compound	space group	system	functional	remark	result
monoclinic Na$_{2}$MgZrTe$_{4}$	P2/m	-	r2SCAN	-	avg. NN distance at the Te site (6 neighbors) 3.085 Å
rhombohedral SrAg$_{6}$F$_{8}$	R$\bar{3}$	+1.5% uniaxial strain parallel to [1$\bar{1}$00]	PBEsol	doubtful	average high-frequency dielectric constant 4.156; mean long-wavelength refractive index 2.039
W2GaC	P63/mmc	at 1.5 GPa	PBEsol	without LO-TO splitting	highest optical phonon frequency at Γ 652 cm^-1
monoclinic GaY$_{2}$ScN$_{4}$	Cm	-	PBEsol	-	calculated E$_{g}$ 0.69 eV
MgIn2SnN4	I-42m	-	HSE12	-	calculated E$_{g}$ 1.73 eV
A15 V$_{3}$Sn	-	under biaxial strain of +1% in the (001) plane, other dimensions fixed	HSE06	-	softest optical mode frequency at q = 0 (negative if unstable) 85.84 cm^-1
Co5NiAl2	I4/mmm	-	HSE06	-	average volume per atom 11.8 Å3/atom
cubic LaSc$_{3}$S$_{4}$	Pm$\bar{3}$m	(001) biaxial strain, ε = +0.75%	HSE06	-	electronic density of states near the Fermi level (within about 0.2 eV) 0.476 states/eV per atom; E$_{strained}$ − E$_{unstrained}$ 1.759 meV/atom; mean in-plane normal stress in the tension-positive convention 1.833 GPa
VIr5	P4/mmm	-	WC	-	electronic density of states near the Fermi level (within about 0.2 eV) 0.886 states/eV per atom
SrCuSi	P63/mmc	-	LDA	-	average volume per atom 21.4 Å3/atom
FrCs3At4	Im-3m	-	HSE06	-	average volume per atom 53.9 Å3/atom
In4GaBP6	C222	-	PET-OMat-S (machine-learned potential)	-	bulk modulus 70 GPa